Computed values

O diffusion along the Σ9 (221)[1-10] symmetric tilt grain boundary in fcc Au by GGA-PBEsol (remark: the same calculation in r2SCAN missed its lab check) → energy barrier for interstitial oxygen migration parallel to [1$\bar{1}$0] 0.07 eV, energy barrier for interstitial oxygen migration parallel to [11$\bar{4}$] 0.74 eV
O diffusion along the coincidence interface of Al(111) with Ti-terminated TiN(111), matched at 13:12 surface cells, rotated by 16.1°, TiN strained by -1.7% and -1.7% by RPBE (remark: the same calculation in r2SCAN missed its lab check; an idealized interface) → energy barrier for interstitial oxygen migration parallel to [$\bar{1}$01] 0.95 eV, energy barrier for interstitial oxygen migration parallel to [1$\bar{2}$1] 0.95 eV
O diffusion along the Σ11 (113)[1-10] symmetric tilt grain boundary in bcc Mo by RPBE (remark: the same calculation in r2SCAN missed its lab check) → energy barrier for interstitial oxygen migration parallel to [1$\bar{1}$0] 0.57 eV, energy barrier for interstitial oxygen migration parallel to [33$\bar{2}$] 2.57 eV
O diffusion along the coincidence interface of Mo(110) with TiN(001), matched at 12:10 surface cells, rotated by 26.2°, TiN strained by -1.9% and -4.1% by r²SCAN (remark: this method missed its lab check; an idealized interface) → energy barrier for interstitial oxygen migration parallel to [$\bar{1}$11] 1.27 eV, energy barrier for interstitial oxygen migration parallel to [1$\bar{1}$2] 1.27 eV